First-principles data

## Cs2OsO2F4 in I4/mmm
r2SCAN meta-GGA results
electron effective mass: 5.90 m_e

## orthorhombic YGeSb in Cmcm, orthorhombic
r2SCAN meta-GGA results
imaginary part of the interband dielectric function at 3 eV: 16
imaginary part of the interband dielectric function at 5 eV: 9.3

## RbLaSe2 in P63/mmc
r2SCAN+rVV10 results
energy above the hull (EAH): 0.0 meV per atom
crystal binding energy relative to isolated atoms: 4.70 eV per atom
density ρ: 4.72 g/cm^3

## Ba2PaNpO6 in Fm-3m
r2SCAN meta-GGA results
local magnetic moment on Pa: 0.62 μ_B
local magnetic moment on Np: 2.67 μ_B

## monoclinic Fe$_{7}$Mg$_{2}$O$_{12}$ in C2/c, monoclinic
r2SCAN+U results
effective mass of electrons along the crystallographic b axis: 5.6 m_e
electron effective mass along a direction 8° from [10$\bar{1}$]: 9.4 m_e
electron effective mass along a direction 19° from [101]: 13 m_e

## TlFeVS3 in P21/m
r2SCAN meta-GGA results
m*$_{DOS}$ (electrons): 6.0 m_e
electron effective density of states (Nc) at 300 K: 3.7e+20 cm⁻³
ΔE to next CB (same spin): 0.00 eV
effective mass of a hole (m*$_{h}$): 2.8 m_e
effective hole mass for density of states calculations: 4.7 m_e
VB effective density of states at 300 K: 2.6e+20 cm⁻³

## orthorhombic In$_{6}$Ir$_{6}$Ca in Immm, orthorhombic
r2SCAN meta-GGA results
bare conduction-electron plasma energy E$_{p}$: 3.86 eV
minimum principal-axis bare plasma energy ħω_p,min: 2.37 eV
lowest plasmon excitation energy: 13.81 eV
Q$_{LSP}$ (−ε′/ε″) at 633 nm: 0.05
solar absorptance at zero transmittance: 40 %
visible light transmittance of a 10 nm film: 28 %

## AcCd5 in P6/mmm
r2SCAN meta-GGA results
Fermi-level DOS projected onto Ac 6d orbitals (per eV per Ac atom): 0.89
Fermi-level DOS projected onto Ac 5f orbitals (per eV per Ac atom): 0.15
Fermi-level DOS projected onto Cd 4d orbitals (per eV per Cd atom): 0.006

## orthorhombic Mn$_{2}$NbB$_{4}$ in Immm, orthorhombic
r2SCAN meta-GGA results
magnetization: 0.88 T
Fermi-level spin polarization: -26 %

## tetragonal AuMoTi$_{2}$ in P4/mmm, tetragonal
r2SCAN meta-GGA results
principal EFG component V$_{zz}$ at the Ti site: 1.73 ×10²¹ V/m²
Ti-site field-gradient asymmetry parameter: 0.00
magnitude of the Ti quadrupole coupling constant: 10.3 MHz
highest zero-field quadrupole resonance frequency of the Ti nuclei: 2.21 MHz
principal EFG component V$_{zz}$ at the Mo site: 9.46 ×10²¹ V/m²
Mo-site field-gradient asymmetry parameter: 0.00

## monoclinic Nb$_{2}$Sr$_{4}$O$_{9}$ in C2/c, monoclinic
HSE06 hybrid DFT results
computed E$_{g}$^dir: 4.56 eV
computed electronic band gap E$_{g}$ with SOC included: 4.53 eV

## hexagonal CoVB in P$\bar{6}$2m, hexagonal
r2SCAN meta-GGA results
Curie transition temperature: 304 K
mean-field ordering temperature: 417 K
Curie–Weiss temperature: 403 K
magnon band width: 407 meV

## orthorhombic VPN$_{3}$ in Amm2, orthorhombic
r2SCAN meta-GGA results
stiffness coefficient c$_{44}$: 34.5 GPa
stiffness coefficient c$_{55}$: 89.5 GPa
stiffness coefficient c$_{66}$: 87.4 GPa

## Ba2GeSi3 in Fmmm
r2SCAN meta-GGA results
Drude plasma energy ħΩ_p: 4.17 eV
RMS Fermi velocity: 5.78 ×10⁵ m/s
interconnect figure of merit ρλ: 17.5 ×10⁻¹⁶ Ω m²
ω$_{p}$,min: 2.19 eV
maximum plasma frequency: 5.43 eV
ρλ along the most favorable axis: 11.2 ×10⁻¹⁶ Ω m²

## Bi5Se5S2 in C2/m
r2SCAN+rVV10 results
imaginary part of the interband dielectric function at 0.5 eV: 17
imaginary part of the interband dielectric function at 0.75 eV: 14
imaginary part of the interband dielectric function at 1 eV: 6.4
imaginary part of the interband dielectric function at 1.25 eV: 2.8
imaginary part of the interband dielectric function at 1.5 eV: 3.2
imaginary part of the interband dielectric function at 2 eV: 14

## trigonal InScCu$_{2}$O$_{4}$ in P$\bar{3}$m1, trigonal
r2SCAN shifted to the HSE06 gap results
computed offset of the absorption onset above the band gap: 1.42 eV
E$_{onset}$ (direct absorption, α = 10/μm): 4.28 eV
α at 589 nm (direct transitions only): 0.00 per μm
ideal solar cell efficiency for a 0.5 μm thick absorber with direct absorption only: 1.0 %

## monoclinic Sc$_{6}$GeSe$_{5}$ in C2/m, monoclinic
r2SCAN meta-GGA results
K$_{0}$: 84 GPa

## Fr2LiH3 in Cmcm
r2SCAN+rVV10 results
c-axis hole effective mass: 1.9 m_e
hole effective mass along [010]: 1.9 m_e
hole eff. mass (a direction): 2.0 m_e

## monoclinic GaCoY$_{4}$ in C2/c, monoclinic
r2SCAN meta-GGA results
Fermi-level DOS projected onto Y 4d orbitals (per eV per Y atom): 0.66
Fermi-level DOS projected onto Co 3d orbitals (per eV per Co atom): 0.33
Fermi-level DOS projected onto Ga 4s orbitals (per eV per Ga atom): 0.021
Fermi-level DOS projected onto Ga 4p orbitals (per eV per Ga atom): 0.36

## orthorhombic CuMg$_{3}$ in Pnma, orthorhombic
r2SCAN meta-GGA results
ε$_{1}$ at 633 nm: -26
imaginary part of the dielectric function at 633 nm: 13

## Ga₃RuEr in Pm3̄m
r2SCAN meta-GGA results
formation energy: -0.64 eV per atom

## trigonal InYPbBr$_{6}$ in P$\bar{3}$1c, trigonal
HSE06 hybrid DFT results
computed E$_{g}$^dir: 3.77 eV
computed electronic band gap E$_{g}$ with SOC included: 3.07 eV
computed lowest direct energy gap with spin–orbit effects: 3.07 eV

## tetragonal Ca$_{2}$LiNS in P4/mmm, tetragonal
r2SCAN shifted to the HSE06 gap results
long-wavelength refractive index: 2.23
electronic contribution to the dielectric constant: 4.96
index of refraction n for 589 nm light: 2.42
long-wavelength Δn: 0.173
Δn at 589 nm: 0.299
E$_{onset}$ (direct absorption, α = 1/μm): 2.16 eV

## beta-YbLaS$_{3}$
r2SCAN meta-GGA results
principal EFG component V$_{zz}$ at the La site: -6.99 ×10²¹ V/m²
La-site field-gradient asymmetry parameter: 0.47
magnitude of the La quadrupole coupling constant: 34.8 MHz
highest zero-field quadrupole resonance frequency of the La nuclei: 7.29 MHz

## TlRe3S4Cl2 in P-1
r2SCAN+rVV10 results
formation energy: -0.84 eV per atom

## triclinic Ag(C$_{6}$H$_{6}$N$_{4}$)(PF$_{6}$) in P$\bar{1}$, triclinic
r2SCAN+rVV10 results
average QTAIM atomic volume of Ag: 21.7 Å3
average QTAIM atomic volume of C: 9.2 Å3
average QTAIM atomic volume of P: 2.1 Å3
average QTAIM atomic volume of N: 12.1 Å3
average QTAIM atomic volume of H: 5.2 Å3
average QTAIM atomic volume of F: 14.6 Å3

## Ba2CaCuGa2F14 in C2/c
r2SCAN+U results
formation energy: -3.42 eV per atom

## tetragonal Zn$_{3}$Cu$_{7}$Ni$_{2}$ in I4/mmm, tetragonal
r2SCAN meta-GGA results
K$_{0}$: 159 GPa

## orthorhombic Co$_{5}$Ta in Cmmm, orthorhombic
HSE06 hybrid DFT results
computed E$_{g}$: 0.00 eV

## triclinic C$_{14}$H$_{16}$FN$_{5}$O$_{3}$ in P$\bar{1}$, triclinic
r2SCAN+rVV10 shifted to the HSE06 gap results
index of refraction at 589 nm along a principal axis tilted 35° from a: 1.55
589 nm refractive index for polarization 7° off the c-axis: 1.95
refractive index at 589 nm in a direction 36° from the b axis: 2.20

## monoclinic GaCo$_{4}$Fe in C2/m, monoclinic
r2SCAN meta-GGA results
computed E$_{g}$: 0.00 eV

## orthorhombic CuZrLa in Cmcm, orthorhombic
r2SCAN meta-GGA results
principal EFG component V$_{zz}$ at the La site: 8.20 ×10²¹ V/m²
La-site field-gradient asymmetry parameter: 0.20
magnitude of the La quadrupole coupling constant: 40.8 MHz
highest zero-field quadrupole resonance frequency of the La nuclei: 8.72 MHz
principal EFG component V$_{zz}$ at the Zr site: 5.46 ×10²¹ V/m²
Zr-site field-gradient asymmetry parameter: 0.79